DFT-LDA gives Ta2NbMo3C3 (space group P3m1) an enthalpy of formation of -0.42 eV per atom.
WC predicts that Sr$_{2}$RuGaN (space group P4/mmm, tetragonal) has a density of states within about 0.2 eV of the Fermi energy of 0.439 states/eV per atom.
revTPSS gives AgSbS (space group C2/m, monoclinic) (pressurized to 1.5 GPa) a calculated energy gap of 0.00 eV.
r²SCAN+D3(BJ) predicts that Hf$_{2}$Ti$_{2}$SSe$_{7}$ (space group P3m1, trigonal) (ε$_{biax}$ = +2% in the (0001) plane, all other strains zero) has a mean nearest-neighbor separation of 2.606 Å, a smallest first-neighbour distance of sulfur of 2.547 Å and a maximum distance from S to its first-shell neighbors of 2.547 Å.
HSE06 hybrid DFT predicts that BaHfSb$_{2}$O$_{8}$ (space group P$\bar{3}$m1, trigonal) has a calculated smallest valence-to-conduction band gap at the same k-point of 4.363 eV.
mBEEF gives BaSrCaFeO$_{6}$ (space group F$\bar{4}$3m, cubic) a density of states within about 0.2 eV of the Fermi energy of 0.388 states/eV per atom, a spin polarisation of the electronic states near the Fermi level of -99.93 % and a largest local magnetic moment (spin contribution) of 2.366 μB.
MVS gives Mo$_{2}$Ru$_{3}$Ag$_{3}$ (space group Amm2, orthorhombic) a density of states within about 0.2 eV of the Fermi energy of 0.656 states/eV per atom.
r2SCAN meta-GGA predicts that EuCuSF (space group P4/nmm, tetragonal) has a largest local magnetic moment (spin contribution) of 6.800 μB.
DFT (PBEsol) gives Cd$_{2}$ZnSe$_{3}$ (space group Cc, monoclinic) a cell volume per atom of 26.0 Å^3/atom.
rVV10 gives Sn$_{2}$PtS$_{3}$Se$_{3}$ (space group P3m1, trigonal) (uniaxial [0001] strain of +1.2%) (remark: without LO-TO splitting) an ω$_{max}$(Γ) of 303 1/cm.
r2SCAN meta-GGA predicts that aluminum diboride (space group P6/mmm, hexagonal) (uniaxial [11$\bar{2}$0] strain of -1.2%) has a cell volume per atom of 8.4 Å^3/atom.
SevenNet-l3i5 (machine-learned potential) predicts that Mn$_{3}$HgTe$_{4}$ (space group Pm, monoclinic) (remark: not the ground state) has a Hill-averaged shear modulus G$_{H}$ of 10.85 GPa, an isotropic Young's modulus in the Voigt–Reuss–Hill (VRH) scheme of 29.38 GPa, a VRH Poisson's ratio of 0.354, a polycrystalline longitudinal elastic wave velocity v$_{l}$ of 2.983 km/s, a v$_{t}$ (polycrystal) of 1.419 km/s and an elastic Debye temperature θ$_{D}$ of 147.1 K.
DFT-LDA gives Ba$_{2}$AuAs (space group R$\bar{3}$m, rhombohedral) a calculated smallest valence-to-conduction band gap at the same k-point of 0.546 eV.
MS2 gives MgZn3O4 (space group P-4m2) an enthalpy of formation of -1.68 eV per atom.
mBJ predicts that Al$_{6}$As$_{5}$Sb (space group C222, orthorhombic) (remark: doubtful) has an electron effective mass of 0.29 mₑ.
DFT (PBEsol) predicts that beta-copper(I) aluminate has an enthalpy of formation of -1.90 eV per atom.
r2SCAN meta-GGA gives EuOH (space group R$\bar{3}$m, rhombohedral) (biaxial ε$_{∥}$ = -1.5%, (0001) plane) a net spin moment of 2.00 Bohr magnetons per atom.
vdW-DF-cx gives ordered Si$_{0.5}$Sn$_{0.5}$ (space group Pmna, orthorhombic) a density of states within about 0.2 eV of the Fermi energy of 0.092 states/eV per atom.
DFT (PBEsol) gives WCo$_{2}$Cu (space group I4/mmm, tetragonal) a bulk modulus B$_{0}$ of 279 GPa.
DFT-LDA gives La$_{2}$Y$_{2}$BiSb (space group Imma, orthorhombic) a calculated energy gap of 0.00 eV.
r2SCAN meta-GGA predicts that BaInGeH (space group P3m1, trigonal) has a cell volume per atom of 23.9 Å^3/atom.
HSE06 hybrid DFT gives VCoAs (space group P4/nmm) a cell volume per atom of 12.7 Å^3/atom.
vdW-DF-C09 predicts that LaIrAl$_{3}$ (space group I4mm, tetragonal) has a cell volume per atom of 20.0 Å^3/atom.
rVV10 predicts that Tl2H2TeSe (space group P-1) (remark: doubtful: it relaxed to a cell whose proportions differ from the given one's by over 8%) has an electron effective mass of 0.29 mₑ.